DFT results

According to r2SCAN molecular dynamics, one impact of a neutral 75 eV Ar atom on clean W(110) surface (incident along the normal, aimed at a point 0.1 Å from the middle of the widest gap between the top atoms, on a line that passes 1.57 Å from W at the top and 1.73 Å from W at the top, slab at 0 K, depths below the host's highest atom, negative above it) (remark: one trajectory, not a mean) has a kinetic energy of the substrate at t = 22.2 fs of 2.10 eV, a kinetic energy of the substrate at t = 26.7 fs of 5.77 eV, a kinetic energy of the substrate at t = 31.5 fs of 16.71 eV, a kinetic energy of the substrate at t = 74.8 fs of 38.90 eV, a kinetic energy of the substrate at t = 183.5 fs of 21.43 eV and a kinetic energy of the substrate at t = 248.4 fs of 21.94 eV. According to r2SCAN molecular dynamics, one impact of a neutral 25 eV Ar atom on initially bare TiN(100), after adding 8.4 O per nm² (incident along the normal, on a line that passes 1.91 Å from O 0.2 Å above the top and 0.89 Å from N 2.0 Å below the top, slab at 0 K, depths below the host's highest atom, negative above it) (remark: one trajectory, not a mean) has a kinetic energy of the substrate at t = 39.2 fs of 4.31 eV, a kinetic energy of the substrate at t = 129 fs of 8.18 eV, a kinetic energy of the substrate at t = 208.9 fs of 6.56 eV, a kinetic energy of the substrate at t = 258.9 fs of 6.71 eV, a kinetic energy of the substrate at t = 334.5 fs of 4.69 eV and a kinetic energy of the substrate at t = 376.6 fs of 4.03 eV. According to r2SCAN molecular dynamics, one impact of a neutral 50 eV Ar atom on Si(100)-(2×1):Br with one Br per dimer Si atom (incident at 30° from the normal, on a line that passes 1.79 Å from Br 2.1 Å above the top and 1.40 Å from Si at the top, slab at 0 K, depths below the host's highest atom, negative above it) (remark: one trajectory, not a mean) has a kinetic energy of the substrate at t = 460.1 fs of 9.23 eV. At the r2SCAN molecular dynamics level, one impact of a neutral 50 eV Ar atom on GaN(0001) at an Cl coverage of 3/4 relative to the outermost Ga atoms (incident along the normal, aimed at a point 0.1 Å from the highest atom, which is Cl, on a line that passes 0.13 Å from Cl 2.1 Å above the top and 0.40 Å from Ga at the top, slab at 0 K, depths below the host's highest atom, negative above it) (remark: one trajectory, not a mean) shows a kinetic energy of the substrate at t = 453.4 fs of 14.21 eV. According to r2SCAN molecular dynamics, one impact of a neutral 50 eV Ar atom on cristobalite (α) SiO2(101) holding 4.9 OCH3 per nm² (incident along the normal, on a line that passes 2.00 Å from H 1.9 Å above the top and 1.51 Å from H 0.6 Å above the top, slab at 0 K, depths below the host's highest atom, negative above it) (remark: one trajectory, not a mean) has a kinetic energy of the substrate at t = 0.8 fs of 0.00 eV, a kinetic energy of the substrate at t = 5 fs of 0.00 eV, a kinetic energy of the substrate at t = 9.2 fs of 0.01 eV, a kinetic energy of the substrate at t = 13.4 fs of 0.06 eV, a kinetic energy of the substrate at t = 17.6 fs of 0.26 eV and a kinetic energy of the substrate at t = 21.9 fs of 0.65 eV. At the r2SCAN molecular dynamics level, one impact of a neutral 25 eV Ar atom on initially bare monoclinic HfO2(-111), after adding 10.7 HF per nm² (incident along the normal, on a line that passes 1.26 Å from H 0.3 Å below the top and 1.79 Å from F 0.2 Å below the top, slab at 0 K, depths below the host's highest atom, negative above it) (remark: the total energy wasn't well conserved; one trajectory, not a mean) shows a kinetic energy of the substrate at t = 1.2 fs of 0.00 eV, a kinetic energy of the substrate at t = 7.1 fs of 0.00 eV, a kinetic energy of the substrate at t = 13 fs of 0.02 eV, a kinetic energy of the substrate at t = 19.1 fs of 0.33 eV, a kinetic energy of the substrate at t = 25.6 fs of 2.00 eV and a kinetic energy of the substrate at t = 32.8 fs of 4.20 eV. According to r2SCAN molecular dynamics, one impact of a neutral 50 eV Ar atom on AlN(0001) with three of every four top Al atoms bonded to NH2 and the fourth to NH3 (incident along the normal, on a line that passes 0.88 Å from H 0.5 Å above the top and 0.77 Å from H 0.3 Å above the top, slab at 0 K, depths below the host's highest atom, negative above it) (remark: one trajectory, not a mean) has a kinetic energy of the substrate at t = 27.8 fs of 21.57 eV, a kinetic energy of the substrate at t = 38 fs of 16.68 eV, a kinetic energy of the substrate at t = 64.9 fs of 13.53 eV, a kinetic energy of the substrate at t = 136.7 fs of 16.60 eV, a kinetic energy of the substrate at t = 182.7 fs of 14.78 eV and a kinetic energy of the substrate at t = 210.2 fs of 14.10 eV. According to r2SCAN molecular dynamics, one impact of a neutral 35 eV Ar atom on a-Si3N4 with F and NH (rearranged structure) (incident along the normal, aimed at a point 0.1 Å from the middle of the widest gap between the top atoms, on a line that passes 0.24 Å from H 1.7 Å below the top and 0.37 Å from N 2.5 Å below the top, slab at 0 K, depths below the host's highest atom, negative above it) (remark: one trajectory, not a mean; a learned potential made the glass) has a kinetic energy of the substrate at t = 32.4 fs of 13.92 eV, a kinetic energy of the substrate at t = 44.7 fs of 10.37 eV, a kinetic energy of the substrate at t = 80.7 fs of 9.64 eV, a kinetic energy of the substrate at t = 142.8 fs of 6.81 eV, a kinetic energy of the substrate at t = 193.9 fs of 6.23 eV and a kinetic energy of the substrate at t = 227.1 fs of 5.54 eV. According to r2SCAN molecular dynamics, one impact of a neutral 25 eV Xe atom on clean Cu(111) surface (incident along the normal, aimed at a point 0.1 Å from the highest Cu atom, on a line that passes 0.10 Å from Cu at the top and 1.36 Å from Cu 2.1 Å below the top, slab at 0 K, depths below the host's highest atom, negative above it) (remark: one trajectory, not a mean) has a kinetic energy of the substrate at t = 1.3 fs of 0.00 eV, a kinetic energy of the substrate at t = 11.6 fs of 0.00 eV, a kinetic energy of the substrate at t = 22.3 fs of 0.00 eV, a kinetic energy of the substrate at t = 33 fs of 0.00 eV, a kinetic energy of the substrate at t = 44.2 fs of 0.56 eV and a kinetic energy of the substrate at t = 49.4 fs of 3.72 eV.